First-principles data

- La₃Ti₂₀N₃₀ (101̄) in P2/m: DFT-r2SCAN surface energy 1.0 J/m^2
- Cs₂HfTe₃ (311) in Cmcm: r2SCAN+rVV10 surface energy 0.2 J/m^2
- IrPt₃Si₂ (112) in P4̄m2: DFT-r2SCAN surface energy 2.0 J/m^2
- TlNdP₂S₇ (110) in P2₁/c: r2SCAN+rVV10 surface energy 0.3 J/m^2
- Bi₂CdZnO₄BrCl (100) in Pm: r2SCAN+rVV10 surface energy 0.4 J/m^2
- La5Y3O12 in P3m1, (11-20) surface: DFT-r2SCAN surface energy 1.3 J/m^2
- PrFeGe2 in P-1, (-111) surface: DFT-r2SCAN surface energy 0.9 J/m^2
- K₃Na₃Bi₇Te₁₄ (011̄5) in R3̄: r2SCAN+rVV10 surface energy 0.3 J/m^2
- ScPd₇ (112) in I4/mmm: DFT-r2SCAN surface energy 1.7 J/m^2
- Ca₂Ge₃O₈ (110) in C2/m: DFT-r2SCAN surface energy 1.0 J/m^2
- AlB2-type ZrB2 in P6/mmm, (11-22) surface: DFT-r2SCAN surface energy 3.1 J/m^2
- Zr4W3Mo3Re2 in C2/m, (10-1) surface: DFT-r2SCAN surface energy 3.2 J/m^2
- barium pentatitanate (BaTi₅O₁₁) in P2₁/c, (111̄) slab: DFT-r2SCAN surface energy 0.9 J/m^2
- SrLaAlGeO6 in R3, (11-20) surface: DFT-r2SCAN surface energy 1.5 J/m^2
- As2S5 in Fdd2, (110) surface: r2SCAN+rVV10 (remark: perhaps lowered by a distortion) surface energy 0.3 J/m^2
- Hf10CuC8S4 in P2/m, (001) surface: DFT-r2SCAN surface energy 0.5 J/m^2
- CuMgHgAlTe4 in I-4, (102) surface: DFT-r2SCAN surface energy 0.3 J/m^2
- Pb₇PdTi₁₆O₄₀ (001) in Amm2: DFT-r2SCAN surface energy 0.5 J/m^2
- Hf₃Pt₃GaSn₂ (100) in Imm2: DFT-r2SCAN surface energy 1.8 J/m^2
- Al8Sn5N8 in P3m1, (0001) surface: DFT-r2SCAN surface energy 0.3 J/m^2
- Ti₂TaSiB₂ (021) in Cmcm: DFT-r2SCAN surface energy 2.6 J/m^2
- Sc₂Co₃Ga (0001) in P6₃/mmc: DFT-r2SCAN surface energy 1.8 J/m^2
- Ba₆Ca₂HgSe₃O₁₈ (011) in Immm: DFT-r2SCAN (remark: may be polar) surface energy 0.9 J/m^2
- Ba2SrUO6 in Fm-3m, (111) surface: DFT-r2SCAN (remark: perhaps lowered by a distortion) surface energy 0.8 J/m^2